Simulation summary

With LDA, we obtain for the (10-10) facet of RbMo3Se3 (space group P63/m) (thickness t = 8.0 Å) a work function of 3.0 eV.
Calculations on the (100) facet of FeCo5Ni2 (space group I4/mmm) (thickness t = 6.9 Å) with r²SCAN yield a work function of 4.5 eV.
Calculations on the (11-20) facet of PbSe (lead selenide) (space group P63/mmc) (thickness t = 6.3 Å) with r²SCAN yield a work function of 4.5 eV.
With r2SCAN+D3(BJ), we obtain for the (100) facet of TiTaCu (space group P4/nmm) (thickness t = 4.8 Å) a work function of 3.7 eV.
With r2SCAN+SOC, we obtain for the (10-10) surface of TiPdSi (space group P-62m) (14.7 Å film) a work function of 4.4 eV.
With optB88-vdW, we obtain for a (110)-cut slab of Pt4Pd5Zn4 (approximately 14 Å thick, indexed in the unit cell of the ordered structure) a work function of 5.0 eV.
Calculations on a (111)-cut slab of Pd2Ni6N (thickness ≈ 8 Å, indices referred to the ordered cell, Co substituted for the outermost Ni) with r²SCAN yield a work function of 4.9 eV.
With OFR2, we obtain for the (110) surface of IrPt8 (space group I4/mmm) (17.6 Å film) a work function of 5.6 eV.
Calculations on the (100) facet of PtPd5 (space group C2/m) (thickness t = 9.0 Å) with r²SCAN yield a work function of 5.3 eV.
Calculations on the (110) facet of V2Ir3Al (space group P4/mmm) (thickness t = 5.9 Å) with r2SCAN+SOC yield a work function of 4.9 eV.
With r2SCAN+SOC, we obtain for the (100) facet of NbW2Mo4 (space group I4mm) (thickness t = 7.9 Å) a work function of 4.0 eV.
Calculations on the (11-20) facet of PtAgBi6 (space group R-3) (thickness t = 7.0 Å) with GGA-PBEsol yield a work function of 4.0 eV.